Computed values

According to WC, Zn₄TeSe₃ (space group R3m, no. 160) has a calculated widest band gap in the vicinity of the Fermi level of 0.617 eV and a calculated highest occupied to lowest unoccupied eigenvalue gap of 0.617 eV.
At the DFT (PBEsol) level, the (100) surface of Ag3Al (space group Pmmn) (9.2 Å film) (remark: doubtful) shows a mean density of states in a window of roughly ±0.2 eV centred on E_F of 0.319 states/eV per atom.
According to DFT (PBEsol), the (11-20) surface of Mg2SSe (space group P3m1) (4.1 Å film) has an ionisation energy of 6.0 eV.
According to DFT (PBE), Ga substituting for Hg in HgZnSe2 (space group R3m) (1 in 7) has a lattice parameter a of 4.205 Å, a unit-cell parameter c of 20.97 Å, a ⟨d⟩ from the doped site to its 4 NNs of 2.484 Å and a ΔV_atom/V_atom of -1.174 %.